First-principles data

wurtzite Al0.67Sc0.33N(0001) film sandwiched between Ti-terminated TiN(111) electrodes under short-circuit conditions, 8 cation planes thick, ordered alloy with zigzag chains of the rarer cation, rock-salt TiN strained to fit the film, abrupt single-domain model, with Ta in place of the metal of the electrode's first plane at its top interface | RPBE on r2SCAN+rVV10 geometries (remark: not checked against measurements; the electrode is strained by up to 5.6%; an electrode reconstructed; such voltages were far off in lab checks, mostly with the wrong sign) | top-minus-bottom electron barrier asymmetry at D = 0, expressed as a voltage -0.05 V
non-polar orthorhombic (Pbcn) HfO2 with N on 1.56% of the anion sites and F on 1.56% of the anion sites, no external stress, supercell composition Hf32O62NF | LDA (remark: not checked against measurements) | theoretical band gap E_g (counting any defect levels) 4.14 eV
β-Ga2O3, clean (010) surface, ordered monolayer of the phosphonic acid C10H6F17O3P (R-PO(OH)2 → RPO3H* + H*, R = 1H,1H,2H,2H-perfluorodecyl, H* on a surface anion) | optB88-vdW on rev-vdW-DF2 geometries (remark: not checked against measurements; the uncoated surface has a lower, rebuilt form; a small difference, which magnifies errors; at one density or more, protons moved, so the layer isn't quite the equation's product; at one density or more, includes a rearrangement of the surface) | reaction energy per additional molecule as coverage goes from 1.46 to 2.91 nm⁻² (negative if favourable) -4.5 eV
O vacancy near the interface of SiO2 on both polar faces of 4H-SiC, 3.1 Å into the amorphous SiO2 from interface 1, the Si face, (0001), of 4H-SiC against SiO2, total charge 0, reaction: Si-Si + a free H atom → Si• + H-Si, or a bridge of H | RPBE (remark: one path at one site in one model; not checked against measurements) | reverse reaction barrier 1.72 eV
hexagonal La2O3, Ge(La), spin magnetic moments of 1 and 0 μB in charge states 0 and -1, respectively, metastable in charge state 0 | HISS (remark: one charge is never the lowest (negative U); such values missed their lab check) | reorganization energy in charge state 0, from the optimized geometry of charge state -1 1.38 eV | Huang–Rhys factor in charge state 0, starting from the geometry of charge state -1 37 | effective phonon energy at charge 0, 0/-1 configuration coordinate 33 meV | reorganization energy in charge state -1, from the optimized geometry of charge state 0 1.45 eV | Huang–Rhys factor in charge state -1, starting from the geometry of charge state 0 40 | effective phonon energy at charge -1, 0/-1 configuration coordinate 33 meV
aqueous reaction SiF3(CH=CH2) + HF → CH2(=CH2) + SiF4, 1 M undissociated species in pure water, implicit solvent only | LC-ωPBE-D3(BJ)/SMD//B3LYP-D4 (remark: checked against only a few measurements; the continuum hydrates HF too weakly) | ΔG of reaction (25 °C) -96.7 kJ mol⁻¹
cleavage of the Si–Si bond in the Si cluster model SiH(SiH3)F-SiH3 by aqueous NH2O⁻, plus 3 explicit H2O, etchant conc. 1 M, proceeding associatively | DLPNO-CCSD(T)/CBS//B3LYP-D4 plus ωB97M-V/SMD solvation (remark: this method missed its lab check; the change with temperature is unreliable) | decadic logarithm of the Eyring–Polanyi rate per bond in s⁻¹ at 80 °C with etchant at 1 mol dm⁻³ 3.8
reaction Cu(hfac)(cod)(g) + 2 Al(CH3)3(g) → CuAl2(s) + cod(g) + CHCCHCCF2(g) + 2 HCHO(g) + 4 CH3F(g) + 1/2 H2(g), cod: 1,5-cyclooctadiene, hfac: hexafluoroacetylacetonate | RPBE//rev-vdW-DF2 (remark: this method missed its lab check, putting depositions too far uphill) | reaction energy from total electronic energies 5.00 eV | free energy change of the reaction at 200 °C, 1 bar of each gas 0.98 eV | free energy change of the reaction at 300 °C, 1 bar of each gas 0.20 eV | free energy change of the reaction at 400 °C, 1 bar of each gas -0.56 eV
an N vacancy near the interface of HfO2 on GaN(0001), 1.5 Å into the GaN from interface 1, the Ga face, (0001), of GaN against HfO2 | TASK (remark: one site in one model; one charge is only metastable; the defect moves or rebonds away from this site; includes a wider rearrangement of the stack; the same calculation in HSE06 missed its lab check) | defect transition level (+1/0) above E_V of GaN 4.51 eV | defect transition level (+1/-1) above E_V of GaN 3.35 eV
the aqueous oxidation of the Si-H bond of SiH(GeH3)2-H (a cluster model of SiGe) by H2O2 with F⁻, 3 further explicit waters, etchant at 1 mol/L, its parts already together, multistep oxidation | PBE0-D3(BJ)/SMD//B3LYP-D4 (remark: this method missed its lab check; the change with temperature is unreliable) | log10 of the Eyring rate constant per bond (s⁻¹) at 80 °C and 1 M preassociated etchant -5.3
antipolar orthorhombic Hf0.5Zr0.5O2 (Pbca) with 3.12% C substitution on the anion sublattice and 3.12% compensating vacancies on the O sublattice, fully relaxed Hf16Zr16C2O60 supercell, one special quasi-random structure | GGA-PBEsol (remark: not checked against measurements) | energy relative to the polar orthorhombic Pca2_1 phase -6.1 meV per formula unit
Si(CH3)(OC(CH3)(CHC(CH3)(O)))/Pt(111) | rev-vdW-DF2 | net Bader charge of the adsorbate 0.99 e | ΔWF on adsorption, 1.29 nm² per adsorbate -1.15 eV | largest harmonic frequency of the adsorbed species 3059 cm^-1